{"compound": "Rb3WF8", "space_group": "Cmc21", "method": "r²SCAN+U", "absolute value of the spin moment μ_S at the W site (SOC included) [μB]": 0.47, "net spin magnetic moment including spin–orbit interaction [μB per formula unit]": 0.99}
{"compound": "WNi4Pt4", "space_group": "I4/mmm", "method": "DFT-r2SCAN", "NN Ni–Ni separation [Å]": 2.58, "NN Pt–Pt separation [Å]": 2.66, "NN W–Pt separation [Å]": 2.66}
{"compound": "Mg3Cu4", "space_group": "I4/mmm", "method": "DFT-r2SCAN", "absorption cross section per particle volume (C_abs/V) for a small sphere immersed in water, 400 to 700 nm [μm²/μm³]": 18, "absorption cross section per particle volume (C_abs/V) for a small sphere immersed in water, 700 to 1350 nm [μm²/μm³]": 3.1}
{"compound": "ScWB3", "space_group": "Cmcm", "method": "DFT-r2SCAN", "EFG V_zz (Sc) [×10²¹ V/m²]": 1.01, "scandium electric field gradient (EFG) asymmetry parameter": 0.48, "Sc quadrupolar coupling constant C_Q (absolute value) [MHz]": 5.37, "highest zero-field quadrupole resonance frequency of the Sc nuclei [MHz]": 1.12, "EFG V_zz (W) [×10²¹ V/m²]": 18.3, "tungsten electric field gradient (EFG) asymmetry parameter": 0.95}
{"compound": "LaNiIO6", "space_group": "P312", "method": "DFT-r2SCAN", "electron effective mass m_n* (density of states) [m0]": 0.93, "effective density of states in the conduction band at room temperature [cm^-3]": 2.2e+19, "E(next same-spin CB) − E(lowest CB) [eV]": 0.35, "hole effective mass m_p* [m0]": 11, "hole DOS mass m_dh [m0]": 10, "effective density of states for holes at room temperature [cm^-3]": 8.3e+20}
{"compound": "YScNi2Al4", "space_group": "Amm2", "method": "DFT-r2SCAN", "mean atoms-in-molecules (AIM) charge on Y [e]": 1.57, "mean atoms-in-molecules (AIM) charge on Sc [e]": 1.52, "mean atoms-in-molecules (AIM) charge on Ni [e]": -3.21, "mean atoms-in-molecules (AIM) charge on Al [e]": 0.83}
{"compound": "Ba3Pt2Au", "space_group": "Cmmm", "method": "DFT-r2SCAN", "absorption cross section per particle volume (C_abs/V) for a small sphere immersed in water, 400 to 700 nm [μm²/μm³]": 14, "absorption cross section per particle volume (C_abs/V) for a small sphere immersed in water, 700 to 1350 nm [μm²/μm³]": 8.7}
{"compound": "K6InTe4Cl", "space_group": "P63mc", "method": "r²SCAN+rVV10", "hole eff. mass (ab plane) [m0]": 3.0, "m_h* (∥ c) [m0]": 0.59}
{"compound": "RbMnTc2O8", "space_group": "P-3", "method": "DFT-r2SCAN", "electron occupation of the 2p subshell per oxygen atom": 4.8, "centroid of the occupied O 2p PDOS (E_F = 0) [eV]": -5.36}
{"compound": "LiAgBr3", "space_group": "Cc", "method": "r²SCAN+rVV10", "PDOS(E_F) of silver 4d orbitals per eV per atom of Ag": 0.50, "PDOS(E_F) of bromine 4p orbitals per eV per atom of Br": 0.44}
{"compound": "C11H8AuCl2N", "space_group": "Cc", "method": "r²SCAN+rVV10", "energy spacing of the two uppermost valence bands [eV]": 0.00}
{"compound": "CuHf2S4", "space_group": "Fd-3m", "method": "DFT-r2SCAN", "L*": 66, "color coordinate a*": -4, "CIELAB b* (+ yellow, − blue)": 3, "C* (CIELAB color)": 5}
{"compound": "KMg(NH)(NH2)", "space_group": "Pnma", "method": "r²SCAN shifted to the HSE06 gap", "refractive index n_a at 589 nm": 1.70, "refractive index at 589 nm for light polarized along b": 1.71, "refractive index n_c at 589 nm": 1.73}
{"compound": "Sr3Ca4", "space_group": "Immm", "method": "DFT-r2SCAN", "average Bader volume per Sr atom [Å3]": 35.4, "average Bader volume per Ca atom [Å3]": 58.6}
{"compound": "Nb5Ir4Pt", "space_group": "P4/mmm", "method": "DFT-r2SCAN", "interband imaginary permittivity ε″ at 0.5 eV": 62, "interband imaginary permittivity ε″ at 0.75 eV": 31, "interband imaginary permittivity ε″ at 1 eV": 21, "interband imaginary permittivity ε″ at 1.25 eV": 16, "interband imaginary permittivity ε″ at 1.5 eV": 17, "interband imaginary permittivity ε″ at 2 eV": 27}
{"compound": "Li3ScPu2Te6", "space_group": "C2/m", "method": "r²SCAN+rVV10", "m_e* [m0]": 18.00}
{"compound": "TlHgAlF6", "space_group": "Imma", "method": "DFT-r2SCAN", "hole effective mass along [010] [m0]": 2.5, "m_h* along a [m0]": 7.0, "m_h* (∥ c) [m0]": 9.3}
{"compound": "Tb5S7", "space_group": "C2/m", "method": "DFT-r2SCAN", "enthalpy of formation [eV/atom]": -2.40}
{"compound": "La2Pt6GaB", "space_group": "I4mm", "method": "DFT-r2SCAN", "elastic stiffness C11 [GPa]": 207, "elastic stiffness C12 [GPa]": 111, "elastic stiffness C13 [GPa]": 124, "elastic stiffness C33 [GPa]": 224, "elastic stiffness C44 [GPa]": 48.8, "elastic stiffness C66 [GPa]": 53.8}
{"compound": "BiAuO2", "space_group": "R-3m", "method": "DFT-r2SCAN", "electron occupation of the 2p subshell per oxygen atom": 5.0, "oxygen 2p band centre (filled states only, valence band top at zero) [eV]": -3.86}
{"compound": "NaCuH3", "space_group": "P-1", "method": "DFT-r2SCAN", "NN H–H separation [Å]": 0.75, "NN Cu–H separation [Å]": 1.64, "NN Na–H separation [Å]": 2.34}
{"compound": "Sc2PdPt2Zn", "space_group": "Ibam", "method": "DFT-r2SCAN", "absorption cross section per particle volume (C_abs/V) for a small sphere immersed in water, 400 to 700 nm [μm²/μm³]": 15, "absorption cross section per particle volume (C_abs/V) for a small sphere immersed in water, 700 to 1350 nm [μm²/μm³]": 4.7}
{"compound": "Y3Rh2IrZn3", "space_group": "P-62m", "method": "DFT-r2SCAN", "bulk modulus B [GPa]": 112}
{"compound": "SrFePuN3", "space_group": "P21/m", "method": "r²SCAN shifted to the HSE06 gap", "refractive index at 589 nm in a direction 39° from the a axis": 2.53, "refractive index at 589 nm for light polarized along b": 4.03, "refractive index at 50° from [001] at a wavelength of 589 nm": 4.66}